According to r2SCAN meta-GGA, LaPbAlNbO6 in F-43m (ε_biax = +1% in the (111) plane) has a density of states within about 0.2 eV of the Fermi level of 0.518 states/eV per atom, an energy relative to the unstrained cell of 1.051 meV/atom and a mean in-plane stress, positive in tension of 1.823 GPa.